| Compound | Space group | Case | Functional | Work function Φ [eV] |
|---|---|---|---|---|
| tetragonal GaRu2W(110) | P4/mmm, no. 123 | 4.2 Å film | HSE06 | 4.92 |
| hexagonal GaZnBa(11-20) | P6_3/mmc, no. 194 | 4.4 Å film | HSE06 | 2.78 |
| HfZrTi2S8 | - | Sb substituting for Ti in a sheet, 1 in 6 | HSE06 | 6.08 |
| tetragonal Pd6LaTe2(100) | I4mm, no. 107 | 6.2 Å film | PBEsol | 4.24 |
| CoPdGe2Si2 | R3m | (11-20) surface, 5.9 Å film | SG4 | 4.66 |
| GaCuLaCa | - | (110)-cut slab, about 10 Å thick, with Sr for the outermost Ca | HISS | 2.71 |
| tetragonal TaCaGe(101) | P4/nmm, no. 129 | 10.8 Å film | HSE06 | 2.35 |
| Ta3Mo | P21/m | (010) surface, 4.6 Å film | r2SCAN | 4.63 |